| Crystal | Space group | Case | Method | Remark | Result |
|---|---|---|---|---|---|
| Ca2PdH4 | No. 139 | - | PBEsol | without LO-TO splitting | top zone-centre optical mode 1764 cm^-1 |
| ScPt3Ga3 | R-3 | (0001) surface, 11.7 Å film | optPBE-vdW | doubtful: it includes the strain energy of another functional's geometry | γ_surf 1.29 J m-2 |